Simulation summary

When Hf₂V₃Os (space group R-3m) is calculated with DFT (r2SCAN), the energy of formation is -0.40 eV per atom.

We ran DFT (r2SCAN) on Cd5BeS3Se3 (space group P3m1) and found that its energy of formation is -0.72 eV per atom.

We ran DFT-LDA on Ba2MnAl2O6 (space group R-3m) (remark: doubtful: it includes the strain energy of another functional's geometry) and found that its energy of formation is -2.55 eV per atom.

When La₂SbTe (space group Cmme) is calculated with DFT (PBEsol), the energy of formation is -1.47 eV per atom.

When SrFeSn₂Ge (space group I4mm) is calculated with PET-OMat-S (machine-learned potential), the energy of formation is -0.27 eV per atom.

When BaSc2B2O7 (space group Cmcm) is calculated with r2SCAN-L (remark: doubtful: it includes the strain energy of another functional's geometry), the energy of formation is -3.11 eV per atom.

When Ge3STe2 (space group Cm) is calculated with optB88-vdW, the energy of formation is -0.23 eV per atom.

When Mg₂Sc₂Pd₃Pt₉ (space group Cm) (Cm chemical order, 42% hetero-pairs) is calculated with optB88-vdW (remark: doubtful: it includes the strain energy of another functional's geometry), the energy of formation is -0.83 eV per atom.

When TiNbSb (space group Pnma) is calculated with DFT (r2SCAN), the energy of formation is -0.42 eV per atom.

We ran vdW-DF2 on La2Pd2Au3 (space group C2/m) (remark: doubtful: it includes the strain energy of another functional's geometry) and found that its energy of formation is -0.77 eV per atom.

We ran DFT (r2SCAN) on MgBePbGeAs₄ (space group C2) and found that its energy of formation is -0.21 eV per atom.

We ran PET-OMat-S (machine-learned potential) on ZrOs₂Sn (space group Fm-3m) and found that its energy of formation is -0.23 eV per atom.

When Ru₄Rh (space group I4/m) is calculated with RPA@PBEsol (remark: doubtful: it includes the strain energy of another functional's geometry), the energy of formation is 0.06 eV per atom.

We ran DFT (PBEsol) on Pb2Zn2S3Se (space group R3m) and found that its energy of formation is -0.48 eV per atom.

We ran DFT (r2SCAN) on Ba₂ZnSeO₆ (space group R-3m) and found that its energy of formation is -2.02 eV per atom.

When MoCo₂ (space group I4₁/amd) is calculated with SOGGA (remark: doubtful: it includes the strain energy of another functional's geometry), the energy of formation is 0.02 eV per atom.